Computed values

r2SCAN-D4//PBE0-D3(BJ) gives the gas-phase reaction Rh(Me-amd)(CO)2 → Rh(Me-amd)(CO) + CO (Me-amd: N,N'-dimethylacetamidinate) (remark: not checked against measurements) a ΔHr(T = 298 K) of 243.0 kJ mol⁻¹.
DFT (PBEsol) gives polar orthorhombic (Pca21) Hf0.5Zr0.5O2 with Si on 6.25% of the cation sites ((111) film at -2% biaxial strain, one quasi-random Hf15Zr15Si2O64 cell, uniform polarization reversal with the polar and spacer layers swapping roles) (remark: the same calculation in r2SCAN+rVV10 missed its lab check; real films switch at far lower fields) an Ec,int from the path's maximum slope, forward direction of 9.9 MV/cm and an intrinsic switching field from the maximum slope of the energy path, backward of 8.5 MV/cm.
DFT (PBEsol) gives w-Al0.67Sc0.33N with 6.25% Si and 2.08% compensating vacancies on the cation sublattice (stress-free, one quasi-random Al28Sc16Si3N48 cell, lowest unconstrained path found for polarization reversal in 48 formula units) (remark: not checked against measurements) a ΔEsw (switching barrier) of 55.9 meV per formula unit.
HSE06 on r2SCAN geometries gives a Ga atom (neighbours O at 1.79, 1.79 and 1.83 Å; nearest metal Ga at 2.73 Å; 1.98 Å from the defect) at an O vacancy holding one H (charge 0; as H on metal; the missing O was bonded to 2 Ga and 1 Zn; nearest metals Ga at 1.8 Å, Ga at 2.0 Å, Zn at 2.4 Å, Ga at 3.1 Å and Ga at 3.1 Å) in amorphous oxide of Ga and Zn in the atomic ratio 5:1 (remark: not checked against measurements; a learned potential made the glass; this method's Ga and In couplings were 30 to 70% too small in two measured radicals; the isotropic part lacks core polarization; this form is never the stable one in HSE06) an isotropic hyperfine coupling a_iso of gallium-69 of 524 MHz, a gallium-69 principal hyperfine value of least magnitude of 463 MHz, a principal ⁶⁹Ga hyperfine coupling constant of intermediate magnitude of 466 MHz and a ⁶⁹Ga hyperfine coupling Azz (largest-magnitude principal value) of 643 MHz.
rev-vdW-DF2 predicts that the reaction Rh(hfac)(CO)* → Rh(hfac)* + CO* on Rh(211) (hfac: hexafluoroacetylacetonate) has a Rh-C bond length in the transition state (breaking bond) of 2.41 Å, an absolute value of the transition-state imaginary frequency, frozen slab of 171 cm⁻¹, a net Bader charge on the adsorbate in the activated complex of -0.81 e and a zero-point vibrational energy correction to the forward reaction barrier of -0.01 eV.
r2SCAN ΔSCF on r2SCAN+rVV10 geometries predicts that a C atom (bonded to 2 C and N) of intact adsorbed aniline on clean amorphous InGaZnO4 surface (coverage 0.86 per nm²) (remark: its lab check passed, but had no case like this; one small patch, and a learned potential made the glass) has a C 1s BE (vs. E_vac of the adsorbate-free surface, one-point calibration to experiment) of 292.10 eV.
DFT (r2SCAN) gives LaAl in Cmcm (r2SCAN structure, axes c < b < a) a mean Fermi velocity vF of 4.61 ×10⁵ m/s.
HSE06 on r2SCAN geometries predicts that a Zn atom (bonded to 4 O and 1 H; to 4 O without the defect; 1.65 Å from the defect) at interstitial H (charge -1; as H on metal; nearest metals Zn at 1.6 Å, Zn at 1.7 Å, In at 2.9 Å, In at 3.1 Å and Zn at 3.3 Å) in a-InGaZnO (In:Ga:Zn = 2:1:3) (remark: such values missed their lab check; a learned potential made the glass; usually not the lowest form at this charge) has a QCC C_Q for Zn-67 of 15.3 MHz.